Calculated properties

| crystal | space group | case | theory | remark | result |
|---|---|---|---|---|---|
| amorphous ternary oxide containing gallium and zinc in a mole ratio of 1 to 5 | - | Ga atom (bonded to 4 O; 3.43 Å from the defect) (the lower in coupling of 2 such) at interstitial H (charge -1; as a hydroxyl; nearest metals Ga at 2.3 Å, Zn at 2.6 Å, Zn at 2.7 Å, Ga at 2.7 Å and Ga at 3.4 Å) | HSE06 on r2SCAN geometries | such values missed their lab check; a learned potential made the glass; metals trap two of the electrons, and in HSE06 such forms are almost never as stable as charge +1; the sign means little, as η is near 1 | ⁷¹Ga QCC (C_Q) 11.8 MHz |
| monoclinic ZrO2 | P21/c | F–Cl complex (F(O)–Cl(O)), net charge +1, electron spin 1/2, host O sites with 3 bonds to Zr averaging 2.09 Å and 3 averaging 2.09 Å, symmetry close to C1 | PBEsol on HSE06 geometries | - | N↑ − N↓ summed over all Cl atoms 0.02 electrons; N↑ − N↓ summed over all F atoms 0.03 electrons; N↑ − N↓ summed over all O atoms 0.27 electrons; N↑ − N↓ summed over all Zr atoms 0.68 electrons |
| Si2H6(a) → SiH3SiH2(a) + H(a) on Si-terminated TaSi2(10-12) predosed to a coverage of 9.2 Cl atoms/nm² | - | slab cell with a surface area of 1.53 nm² | RPBE//rev-vdW-DF2 | the layer has a lower arrangement that the search missed; the surface itself rearranges; counts from the reactant's rearranged layer; the top may be too high, as its layer is in a higher form than the reactant's; may include a further rebuilding of the surface; the layer is metastable; no saddle was found on the path | barrier along the proposed path, relative to the gas-phase reactant 2.66 eV |
| the reaction Hf(NH3)Cp2Cl2* → Hf(HCl)(NH2)Cp2Cl* on Hf/N-terminated HfN(100) | - | - | RPBE//rev-vdW-DF2 | this method puts whole depositions too far uphill; an adsorbate's ring lies on the surface, and has nearly left its metal | reaction energy at infinite separation of the adsorbed species 0.87 eV |
| Al(CH3)2ClI* → Al(CH3)2Cl* + I* step on Al-terminated D0₂₃-ZrAl3(110) | - | - | harmonic transition-state theory on r2SCAN+rVV10//rev-vdW-DF2 | the same calculation in rev-vdW-DF2 missed its lab check on barriers; the saddle is mainly another motion than the bond's breaking | log10 k_fwd (s⁻¹) at 200 °C 8.3; log10 k_fwd (s⁻¹) at 300 °C 9.1; log10 k_fwd (s⁻¹) at 400 °C 9.7; log10 of the site-normalized backward rate constant in s⁻¹ at unit coverages, 300 °C 3.7 |
| gas-phase abstraction reaction of SnCl2 with CH3 to give SnCl and CH3Cl | - | - | transition-state theory with Eckart tunneling on PW6B95-D3(BJ)//ωB97X-D3(BJ) | - | base-10 logarithm of the limiting high-pressure rate constant k_∞ in cm³ molecule⁻¹ s⁻¹ at 100 °C -20.4; base-10 logarithm of the limiting high-pressure rate constant k_∞ in cm³ molecule⁻¹ s⁻¹ at 200 °C -18.8; base-10 logarithm of the limiting high-pressure rate constant k_∞ in cm³ molecule⁻¹ s⁻¹ at 300 °C -17.7; base-10 logarithm of the limiting high-pressure rate constant k_∞ in cm³ molecule⁻¹ s⁻¹ at 400 °C -16.9 |
| h-BN | - | vacancy–B complex (V(N)–B(N)), experimental lattice parameters, q = 0, S = 1/2, approximately Cs symmetry | r2SCAN on HSE06 geometries | - | N↑ − N↓ summed over all B atoms 0.82 electrons; N↑ − N↓ summed over all N atoms 0.18 electrons |
| bixbyite In2O3 exposing an adsorbate-free (111) plane | - | N atom (bonded to 2 C and Hf, and to In of the surface; one of 2 alike) of intact adsorbed HfCp(NMe2)3, surface coverage 0.56 nm⁻² | r2SCAN ΔSCF on r2SCAN+rVV10 geometries | not checked against measurements; at best metastable, as a reacted form is lower | core-level N 1s binding-energy shift relative to N bonded to 2 C and Hf in gaseous HfCp(NMe2)3, a mean over 3 such atoms 0.85 eV; initial-state effect on the N 1s CLBE shift, referenced to N bonded to 2 C and Hf in HfCp(NMe2)3 vapor, mean over 3 such atoms 2.04 eV; final-state (screening) part of the N 1s shift relative to N bonded to 2 C and Hf in gaseous HfCp(NMe2)3, a mean over 3 such atoms -1.19 eV |
| homogeneous gas-phase protolytic reaction between Ga(C2H5)(NH2)2 and NH3 producing Ga(NH2)3 and C2H6 | - | - | ωB97X-D3(BJ) | - | ΔS‡ (298 K, 1 bar, singlet path, vs. separated reactants) -155.6 J/(mol K); ZPE correction to the singlet barrier height measured from the isolated reactants -3.9 kJ/mol |
| Pd2Si | P-62m | Ta migration by the vacancy mechanism, on Pd's site, paired with a vacancy of Pd | optB86b-vdW on r2SCAN geometries | the same calculation in r2SCAN missed its lab check | extrinsic diffusion activation energy (fixed vacancy concentration) 1.43 eV |
| the aqueous cleavage of the Si-H bond of Si(SiH3)3-H (a cluster model of silicon) by water | - | 2 further explicit waters, in pure water, direct path with no adduct | LC-ωPBE-D3(BJ)/SMD//B3LYP-D4 | this method missed its lab check | ΔG‡(25 °C, largest rise from reactants or any earlier minimum) 163.0 kJ/mol; lg(k/s⁻¹) per bond from Eyring theory in pure H2O at 25 °C -15.8 |
| Mn_Ni substitutional defect at the (011) twin boundary of MnP-type NiSi | - | segregant areal density 1.51 nm^-2 | PBEsol | not checked against measurements | ΔE_seg, most stable site, referenced to the like site in bulk NiSi (negative for binding) -0.11 eV |